Within HSE06, the (001) face of Al5S8 [F-43m, No. 216] (14.7 Å film) is found to have a work function of 6.25 eV.
A (10-10) surface slab of Ti6Bi2P (about 12 Å thick (on the ordered crystal's own axes), with Ta for the outermost Ti) was studied in HSE06, where its work function equals 4.04 eV.
Within PBEsol, selenium-site arsenic (site 4 of 4) in a sheet of ZrSn2S2Se4 (1 in 12) (remark: doubtful) is found to have a work function of 5.91 eV.
The (010) surface of Sc5MoN6 [C2/m] (9.3 Å film) was studied in HSE06, where its work function equals 2.32 eV.
Within r2SCAN, the (110) face of Ta3Mo2Rh [P4/mmm, No. 123] (9.1 Å film) is found to have a work function of 4.70 eV.
The (100) face of Ti8Ta [I4/mmm, No. 139] (8.7 Å film) was studied in r2SCAN, where its work function equals 3.25 eV.
Within HISS, the (11-20) face of Mg2YPd4Al [R-3m, No. 166] (6.8 Å film) is found to have a work function of 3.87 eV.
Within WC, the (001) face of Ba2P [Fd-3m, No. 227] (9.8 Å film) is found to have a work function of 0.62 eV.
Within PBEsol, the (001) face of SrNi2Ga2 [Fddd, No. 70] (9.4 Å film) is found to have a work function of 3.69 eV.
Within optPBE-vdW, the (10-10) face of AuPd2InSn2 [P-3m1, No. 164] (15.9 Å film) (remark: doubtful: the cells may differ in a second way, such as a distortion that only some of them made, so their differences needn't come from the stated change) is found to have a work function of 4.73 eV.
The (010) face of TiNb2Mo3 [Amm2, No. 38] (4.6 Å film) was studied in HSE06, where its work function equals 4.44 eV.
The (101) face of Y3ScAg2 [P4/mmm, No. 123] (6.8 Å film) was studied in LDA, where its work function equals 2.79 eV.
Within HSE06, the (101) face of MnCo5 [P4/mmm, No. 123] (11.9 Å film) (remark: doubtful) is found to have a work function of 4.31 eV.
The (11-20) face of ScAgSn [P-6m2, No. 187] (4.7 Å film) was studied in WC, where its work function equals 4.31 eV.
The (100) face of Sc5AsSe5 [C2/m, No. 12] (11.4 Å film) was studied in N12, where its work function equals 3.49 eV.
Within PBEsol, the (100) face of MoIrAl [Imma, No. 74] (13.7 Å film) is found to have a work function of 5.03 eV.